With vdW-DF2, we obtain for LaYSc2Au4Al4 (space group C2/m, #12) an average DOS within approximately ±0.4 eV of the Fermi level of 0.661 states/eV per atom.
Calculations on PtNiO4 (space group P2/m, #10) with M06-SX yield a computed E_g^dir of 2.218 eV.